formula, functional, remark, 0 K thermochemical threshold energy [eV]
the gas-phase dissociative electron attachment e⁻ + GeMe2(vinyl) → GeMe(vinyl) + CH3⁻, r2SCAN-D4//ωB97X-D3(BJ), not checked against measurements, 2.14